DFT results

K4Pu3HfS8 (space group R-3m) | r²SCAN+rVV10 | density of electronic states at εF: 0.52 per eV per atom
monoclinic NbCrSe₅ (space group P2₁/m) | r²SCAN+rVV10 | density of electronic states at εF: 0.23 per eV per atom
monoclinic TcGaCa₂O₆ (space group P2₁/c) | DFT (r2SCAN) | density of electronic states at εF: 0.20 per eV per atom
tetragonal Al₇ZnBa₂ (space group P-4m2) | DFT (r2SCAN) | density of electronic states at εF: 0.25 per eV per atom
monoclinic SnAu₂Te (space group P2₁/m) | r²SCAN+rVV10 | density of electronic states at εF: 0.27 per eV per atom
LaNi2Sn2 (space group P4/nmm) | DFT (r2SCAN) | density of electronic states at εF: 0.63 per eV per atom
tetragonal Al₄RuY₂Ge₂ (space group I4/mmm) | DFT (r2SCAN) | density of electronic states at εF: 0.37 per eV per atom
orthorhombic Ga₂Zn₁₀Y (space group Fmmm) | DFT (r2SCAN) | density of electronic states at εF: 0.26 per eV per atom
rhombohedral RuAg₆Cl₁₂ (space group R-3) | r²SCAN+rVV10 | density of electronic states at εF: 0.33 per eV per atom
monoclinic In₅Fe₂Zr₄ (space group P2/m) | DFT (r2SCAN) | density of electronic states at εF: 0.46 per eV per atom
monoclinic Au₃Mg₉Y (space group C2/m) | DFT (r2SCAN) | density of electronic states at εF: 0.47 per eV per atom
Y4PdZn2Al (space group R-3m) | DFT (r2SCAN) | density of electronic states at εF: 0.56 per eV per atom
Zr5Al (space group Cmmm) | DFT (r2SCAN) | density of electronic states at εF: 1.12 per eV per atom
tetragonal GaIn₁₂Ca₃ (space group P4/mmm) | DFT (r2SCAN) | density of electronic states at εF: 0.38 per eV per atom
tetragonal Al₂IrCo₂FeMn₂ (space group P-4m2) | DFT (r2SCAN) | density of electronic states at εF: 0.46 per eV per atom
orthorhombic CrMoZr (space group Imma) | DFT (r2SCAN) | density of electronic states at εF: 0.55 per eV per atom